Calculations on a Ga atom (bonded to 4 O; 3.09 Å from the defect) at an O vacancy (charge +2; the missing O was bonded to 3 In and 1 Zn; nearest metals In at 2.2 Å, Zn at 2.3 Å, In at 2.4 Å, In at 2.6 Å and Ga at 3.1 Å) in non-crystalline InGaZnO4 with r2SCAN meta-GGA (remark: such values missed their lab check; a learned potential made the glass) yield a quadrupole coupling C_Q of ⁷¹Ga of -18.5 MHz and a field-gradient asymmetry η of 0.46.